Computed values

Within r2SCAN+rVV10, SrBi2O4Cl in P4/mmm is found to have a ΔEf of -1.74 eV per atom.

Within r2SCAN, ScZrTi2N5 in Cm is found to have a total magnetic moment per atom of 0.00 Bohr magnetons per atom.

monoclinic Co3Na3Ge2O10 in C2/m, No. 12 was studied in r2SCAN, where its ΔEf equals -1.71 eV per atom.

ZrMnCoNi in F-43m was studied in r2SCAN, where its average volume per atom equals 14.5 Å³/atom.

Within r2SCAN, cubic Ru2TaTm in Fm-3m, No. 225 is found to have an average volume per atom of 16.8 Å³/atom.

kyawthuite (BiSbO4) was studied in DD-r2SCANH with spin-orbit coupling, where its calculated energy gap equals 4.84 eV.

Within r2SCAN, orthorhombic Nb3K4O8F2 in Cmmm, No. 65 (nonmagnetic calculation) is found to have an average volume per atom of 13.9 Å³/atom.

Ag2CdSeI2 in Cmc21 was studied in HSE06+D3, where its total magnetic moment per atom equals 0.00 Bohr magnetons per atom.

Within r2SCAN+rVV10, triclinic BaSbO5H3 in P-1, No. 2 is found to have a calculated minimum direct band gap of 4.13 eV.

Within r2SCAN+U, orthorhombic WCrHoO6 in Pna21, No. 33 is found to have an average volume per atom of 11.3 Å³/atom.

LaMgPd2 in Fm-3m was studied in PBE, where its ΔEf equals -0.67 eV per atom.

Within r2SCAN, Nb4O5 in P42/nmc is found to have a total magnetic moment per atom of 0.00 Bohr magnetons per atom.

Within r2SCAN, cubic AlBeB in F-43m, No. 216 is found to have a ΔEf of -0.09 eV per atom.

Within PBEsol+DMFT at 600 K, paramagnetic, Sr3Fe2O4Cl2 in I4/mmm is found to have a largest DMFT instantaneous on-site magnetic moment (z component) of 3.85 Bohr magnetons, a largest dynamically screened local magnetic moment along a single axis in the paramagnetic phase (DMFT) of 3.8 Bohr magnetons and an Eg (DMFT, paramagnetic) of 1.8 eV.

KMg4BiAs2 in R-3m was studied in r2SCAN+rVV10, where its average volume per atom equals 27.0 Å³/atom.

Within r2SCAN, tetragonal V2AlBO8 in I-4, No. 82 is found to have a ΔEf of -2.66 eV per atom.